{"formula": "Au4Ag5In intermetallic", "sg": "C2/m", "case": "(100) face, 7.2 Å film", "xc": "GGA-PBEsol", "specific surface energy [J m⁻²]": 1.18}